Computed values

| compound | space group | theory | volume [Å³ per atom] |
|---|---|---|---|
| monoclinic ZrSe2I2 | C2/m, #12 | r2SCAN+D3(BJ)-ATM | 33.1 |